Na2Cr3As3 (space group Pm) | r²SCAN | total magnetic moment per atom: 0.0 μB/atom
As4Pd7Rb2 (space group R-3m) | GGA-PBEsol | total magnetic moment per atom: 0.0 μB/atom